[HSE12s] RbCuO in Cmcm: frequency of the highest optical mode at Γ in the computed cell = 629.3 cm^-1
[HSE06+BSE] Cs2Cd2F4BrCl in I4mm: exciton binding energy (lowest direct state) = 0.873 eV, photon energy of the first optically allowed exciton resonance = 3.624 eV, index of refraction n at a wavelength of 589 nm accounting for electron-hole attraction = 1.738